{"compound": "PbRe2O6", "space_group": "P-31m, trigonal", "method": "PBEsol", "D(E) averaged from about 0.2 eV below to about 0.2 eV above EF [states/eV per atom]": 0.533, "electron spin polarization in an energy window around EF [%]": -41.37, "max. atomic spin moment ms [μB]": 0.484}
{"compound": "NiZn3", "space_group": "I4/mmm", "system": "on the lattice of NiAu3", "method": "WC", "D(E) averaged from about 0.2 eV below to about 0.2 eV above EF [states/eV per atom]": 0.429, "avg. Fermi velocity vF [10⁵ m/s]": 7.518, "max. atomic spin moment ms [μB]": 0.000}
{"compound": "SrPtAs", "space_group": "I4_1md, tetragonal", "method": "PBEsol", "D(E) averaged from about 0.2 eV below to about 0.2 eV above EF [states/eV per atom]": 0.385, "polarization-averaged intraband plasma energy [eV]": 3.572, "ωp (basal plane) [eV]": 3.739, "intraband plasma frequency ωp (E ∥ c) [eV]": 3.211, "direction-averaged ρλ [10⁻¹⁶ Ω m²]": 21.20, "in-plane ρλ product [10⁻¹⁶ Ω m²]": 18.71}
{"compound": "Mn2CuMoO6", "space_group": "R3, rhombohedral", "method": "optB88-vdW", "D(E) averaged from about 0.2 eV below to about 0.2 eV above EF [states/eV per atom]": 0.451, "electron spin polarization in an energy window around EF [%]": -62.16, "max. atomic spin moment ms [μB]": 3.873}
{"compound": "C54 TiGe2", "space_group": "Fddd", "system": "-1% biaxial strain in the (001) plane", "method": "r²SCAN+SOC", "D(E) averaged from about 0.2 eV below to about 0.2 eV above EF [states/eV per atom]": 0.338, "energy difference ΔE with respect to the unstrained lattice [meV/atom]": 2.268, "average in-plane stress (tensile positive) [GPa]": -2.313}
{"compound": "Ta2Mo3", "space_group": "I4/mmm, tetragonal", "method": "r²SCAN", "D(E) averaged from about 0.2 eV below to about 0.2 eV above EF [states/eV per atom]": 0.524, "polarization-averaged intraband plasma energy [eV]": 7.137, "ωp (basal plane) [eV]": 7.388, "intraband plasma frequency ωp (E ∥ c) [eV]": 6.609, "direction-averaged ρλ [10⁻¹⁶ Ω m²]": 7.804, "in-plane ρλ product [10⁻¹⁶ Ω m²]": 7.274}
{"compound": "WNi4", "space_group": "R-3m", "method": "AM05", "remark": "doubtful", "D(E) averaged from about 0.2 eV below to about 0.2 eV above EF [states/eV per atom]": 1.620}
{"compound": "NbNi3", "space_group": "Pm-3m, cubic", "method": "LDA+SOC", "D(E) averaged from about 0.2 eV below to about 0.2 eV above EF [states/eV per atom]": 1.989, "max. atomic spin moment ms [μB]": 0.000}